First-principles data

- a-Si:H (10% H, H$_{12}$Si$_{108}$ cell), reaction Si-Si + H2 → Si-H + H-Si of one molecule with one Si-Si bond, at one 2.37 Å bond picked for a low transition state, with the attacked Si bonded to 4 Si, and the leaving Si to 4 Si at angles of 84°, 121° and 131° to the bond, before the molecule comes: r2SCAN+rVV10 (remark: a learned potential made the glass) Bader effective charge of the Si being attacked 0.00 e, Bader charge on the leaving Si atom 0.04 e
- reaction Rh(acac)(CO)2* → Rh(CO)2* + acac* on Rh(111) precovered with 5.1 O per nm², 1.57 nm² cell, acac: acetylacetonate: r2SCAN+rVV10//rev-vdW-DF2 (remark: the same calculation in rev-vdW-DF2 missed its lab check on clean surfaces' barriers; the barrier may be too high, as the path starts above the reactants' lowest state; the slab's lower magnetic state isn't used) E$_{TS}$ − E$_{IS}$, with the adsorbed reactant as initial state 1.45 eV, TS energy vs. gas-phase reactant -1.76 eV, ΔΔE_TS (covered − clean, each vs. gas phase) 1.24 eV
- the aqueous cleavage of the Ge-F bond of [GeF4-F]⁻ by OH⁻, 3 further explicit waters, etchant at 1 mol/L, associative path: DLPNO-CCSD(T)/CBS//B3LYP-D4 plus ωB97M-V/SMD solvation (remark: this method missed its lab check; continuum solvation is poor at so high a charge) largest free energy barrier at 25 °C measured from the reactants or any preceding minimum 55.4 kJ mol⁻¹, log₁₀(k$_{TST}$/s⁻¹) per bond (25 °C, [etchant] = 1 M) 3.1
- the second intermediate in the aqueous cleavage of the Ge-H bond of GeH(GeH3)2-H (a cluster model of germanium) by OH⁻, 2 further explicit waters, etchant at 1 mol/L, associative path; at this point: with the bond broken and a new group on the center: ωB97M-V/SMD//B3LYP-D4 partial charge on the central Ge from IAO population analysis 0.57 e, net atomic charge of the leaving H from IAO population analysis -0.62 e, Wiberg bond order of the new Ge–O bond 0.75
- clean (110)-oriented NiAl surface, C atom (in C6H18N3Si; bonded to 3 H and N; one of 6 alike) of reacted SiH(NMe2)3 (split into C6H18N3Si (on Al and Ni) and H (on Ni)), adsorbate coverage of 1.08 per nm²: PBEsol ΔSCF on r2SCAN+rVV10 geometries (remark: not checked against measurements; other products may be lower; the hole is probably overscreened in this small cell) C 1s CLS (ref.: C bonded to 3 H and N in SiH(NMe2)3 gas, WF of adsorbate-free surface added) -0.48 eV
- clean (110)-oriented RuAl surface, surface Ru atom (bonded to 6 Al and 4 Ru, and to C and O of the adsorbate; 0.1 Å above the adsorbate-free surface's top heavy atom; one of 3 alike) beside intact adsorbed dicobalt hexacarbonyl tert-butylacetylene, adsorbate coverage of 1.00 per nm²: PBEsol ΔSCF on r2SCAN+rVV10 geometries (remark: its lab check passed, but had no case like this; its calibration, in a metal, may not carry over; at best metastable, as a reacted form is lower) Fermi-referenced Ru 3d5/2 XPS binding energy calibrated to a single measured peak 278.97 eV
- low quartz (SiO$_2$), C$_{\mathrm{O}}$, total magnetic moment 1 μB for q = -1 and 0 μB for q = -2: DFT (r2SCAN) (remark: such energies were too low in their lab check) vertical absorption energy for exciting an electron from the defect at charge -2 to the conduction band 3.37 eV, vertical transition energy for radiative hole capture, initial charge state -2 3.24 eV
- gaseous SeCl(OEt), name: chloro(ethoxo)selenium: ωB97X-D3(BJ) zero-point energy 1.969 eV
- PtSi (space group Pnma, No. 62), free-standing 0.6 nm thick (001) film, 8 atomic planes, Si termination top and bottom, bulk-truncated d$_{12}$(Si–Pt) = 0.66 Å, 300 K, I ∥ [100]: PBEsol on rescaled r2SCAN geometries (remark: not checked against measurements) ballistic Landauer conductance per width 3.53 G₀/nm, ballistic conductance per unit area 0.461 ×10¹⁵ S/m², Sharvin conductance per unit area relative to the bulk value 1.02, conductivity relative to bulk at the same constant relaxation time 0.529
- amorphous gallium zinc oxide (Ga:Zn = 1:1 in atomic ratio) with interstitial hydrogen, charge -1, hydroxyl configuration, O coordinated to Ga at 1.83 Å and Zn at 2.03 Å, second-nearest O to H at 1.69 Å: DFT (r2SCAN) (remark: a learned potential made the glass; this method's wavenumbers just missed their lab check) ν_O-H (harmonic) 3107 cm⁻¹, d(O–H) 0.997 Å, q$_{Bader}$(H) 0.62 e
- otherwise H-covered Si(110), band of the Si-H stretch of SiH bonded to three Si (one mode per cell) at the reacting site after the step GeH4(g) → GeH3* + H* (at two bonded surface atoms (bare Si and bare Si)), 1.3 nm² cell: r2SCAN+rVV10 (remark: not checked against measurements; this method's intensities are noisy on Si and Ge, and weak ones by twofold or more; the product may have lower forms) IR intensity per cell with the field normal to the surface 7.3 km/mol
- gaseous Ag(NH3), name: amminesilver: B2GP-PLYP-D3(BJ)//ωB97X-D3(BJ) (remark: not checked against measurements) VIE 6.03 eV, first adiabatic ionization energy 5.86 eV, VEA 0.52 eV, adiabatic electron affinity (anion is a weakly bound complex of fragments) 1.14 eV, vertical electron detachment energy of the weakly bound anionic fragment complex 1.37 eV
- wet-etch reaction in which aqueous HF$_2$⁻ breaks the Si-Si bond of silicon modeled as a SiH$_2$(OH)-SiH(SiH$_3$)$_2$ cluster, 3 additional explicit water molecules, 1 M etchant, associative mechanism: PBE0-D3(BJ)/SMD//B3LYP-D4 (remark: this method missed its lab check; the change with temperature is unreliable) log₁₀(k$_{TST}$/s⁻¹) per bond (80 °C, [etchant] = 1 M) 3.0
- MoO(CH$_3$)Cl on Mo(110): r2SCAN+rVV10//rev-vdW-DF2 (remark: the same calculation in rev-vdW-DF2 missed its lab check; some starts fell apart, so it may be short-lived) formation energy relative to Mo(s), CH$_4$(g), HCl(g), H$_2$O(g) and H$_2$(g) -2.36 eV
- aqueous reaction C2H10O3Si3 (SMILES C[Si]1(C)O[SiH2]O[SiH2]O1) + H2O → Si(OH)(CH3)2(OSiH2OSiH2OH), 1 M undissociated species in pure water, implicit solvent only: LC-ωPBE-D3(BJ)/SMD//B3LYP-D4 (remark: checked against only a few measurements) ΔG$_{rxn}$ at 25 °C 14.8 kJ mol⁻¹
- HfSiO$_4$ (space group I4$_1$/amd, No. 141), B$_{\mathrm{Hf}}$: DFT (r2SCAN) Q$_{Bader}$(B), q = +3 2.45 e, Q$_{Bader}$(B), q = +2 2.45 e, Q$_{Bader}$(B), q = -1 2.45 e
- (10-11) twin boundary in corundum Al2O3: DFT (r2SCAN) (remark: a lower structure may exist) largest interstitial void radius, measured to the nearest nucleus 1.96 Å
- the aqueous cleavage of the Si-Ge bond of SiH2(GeH3)-GeH3 (a cluster model of SiGe) by HF2⁻, 3 further explicit waters, etchant at 1 mol/L, associative path: ωB97M-V/SMD//B3LYP-D4 (remark: this method missed its lab check; no saddle was found, so a constrained structure stands in for it) second-step (Si–Ge bond scission) transition-state electronic energy relative to the reactants at infinite separation 25.9 kJ mol⁻¹
- fcc Ir(111) with 3.9 O atoms per nm², deposited at random and annealed, mean of 2 samples, 102 Å² surface cell: PBEsol + Boltzmann transport (remark: the same calculation in r2SCAN missed its lab check) non-specularity 1 − p of electron scattering (0 if specular) 0.917, Δρ·d per surface, thick-film limit 5.39 μΩ cm nm
- isolated neutral Si–Zn atom pair, collision treated classically, repulsive wall only, lowest state found, as a function of relative translational energy: scalar-relativistic PBE0 (remark: not checked against measurements) momentum-transfer cross section at 100 eV 2.99 Å², momentum-transfer cross section at 300 eV 1.78 Å², momentum-transfer cross section at 1000 eV 0.898 Å², momentum-transfer cross section at 3000 eV 0.417 Å²
- polar orthorhombic (Pca21) HfO$_2$ with La on 12.5% of the cation sites and W on 6.25% of the cation sites, zero pressure, one Hf$_{26}$La$_4$W$_2$O$_{64}$ SQS: r2SCAN+rVV10 (remark: not checked against measurements) bulk modulus (Voigt–Reuss–Hill average) 183 GPa, Hill shear modulus, G$_H$ 89 GPa
- the gas-phase silylation SnCl2 + SiH4 → Sn(SiH3)Cl + HCl: PW6B95-D3(BJ)//ωB97X-D3(BJ) (remark: not checked against measurements) Δ$_r$H(298 K) 134.8 kJ mol⁻¹
- bixbyite In$_2$O$_3$ (space group Ia$\bar{3}$, No. 206), F$_{\mathrm{i}}$, defect charge of -1: DFT-PBEsol fluorine–oxygen separation for the 4th to 6th closest neighbouring oxygen atoms 2.55 Å, radial spring constant between fluorine and the 4th to 6th closest oxygen atoms 3.1 eV/Å²
- SiHF* -> SiH* + F* on δ-Ni$_2$Si(100) with Ni termination, in the b < a < c setting: rev-vdW-DF2 (remark: not checked against measurements) reaction energy at infinite separation of the adsorbed species 0.66 eV